DFT results

Rh$_2$Se$_3$ (R-3c, #167), spin polarisation off by r²SCAN+rVV10 => formation energy -0.51 eV per atom